First-principles data

4H-silicon carbide [P6_3mc, #186], complex formed by chlorine at the carbon position and vanadium at the silicon position, 4H polytype, charge +3, spin 1/2, on the quasi-cubic site of C and the quasi-cubic site of Si, about Cs symmetry, nucleus: C with 3 Si at 1.87 to 1.92 Å and 1 V at 1.88 Å, 1.88 Å from the atom with the most spin
functional: PBEsol on HSE06 geometries
isotropic ¹³C hyperfine coupling a: -11.5 MHz
axial ¹³C hyperfine coupling b (A∥ = a + 2b): -1.43 MHz
net spin on the atom (in its Voronoi cell): -0.026 electrons

carbon [Fd-3m, #227], (Be_{C}–N_{C}) defect complex, charge +1, spin 1, about C3v symmetry, nucleus: C with 4 C at 1.54 Å, 3.8 Å from the atom with the most spin, mean of 6 alike
functional: r2SCAN on HSE06 geometries
remark: in a test radical the isotropic part was over 25% off the all-electron value
isotropic ¹³C hyperfine coupling a: 1.23 MHz
axial ¹³C hyperfine coupling b (A∥ = a + 2b): 0.87 MHz